Formula; Case; Method; Zero-point correction to E_a from the adsorbed state [eV]; Zero-point energy correction to the transition-state energy relative to the separated reactants [eV]; ZPE(adsorbed state before reaction) − ZPE(separated reactants) [eV]; Zero-point correction to ΔE_rxn, from the separated reactants to the product [eV]
clean GaN (10-10); "reaction AlCl3(g) → AlCl2* + Cl* (dissociative adsorption; AlCl2 goes to the N atom and Cl to the Ga atom) at two top atoms that face each other across a trough (bare Ga and bare N), 1.32 nm² simulation cell"; r2SCAN+rVV10; -0.01; 0.03; 0.04; 0.02